Calculated properties

protonolysis reaction AlCl3(g) + CH3SH(g) → Al(CH3S)Cl2(g) + HCl(g); collision-limit rate theory on ωB97M-V//ωB97X-D3(BJ) (remark: this method missed its lab check on rates; no saddle was found, and the real rate may be far lower); log10 of an upper limit on the reaction probability per collision at 100 °C in the high-pressure limit -6.9; log10 of an upper limit on the reaction probability per collision at 200 °C in the high-pressure limit -5.5; log10 of an upper limit on the reaction probability per collision at 300 °C in the high-pressure limit -4.7; log10 of an upper limit on the reaction probability per collision at 400 °C in the high-pressure limit -4.1
Nb4N3 (I4/mmm), Ta migration by the vacancy mechanism, on Nb's site, paired with a vacancy of Nb; PBEsol on r2SCAN geometries (remark: not checked against measurements); solute–vacancy binding energy (positive = attractive) 0.08 eV